Computed values

- Ir4Pt5 (space group I4/mmm): MACE-MPA-0 (machine-learned potential) lowest zone-center optical phonon frequency (negative if imaginary) 96.49 1/cm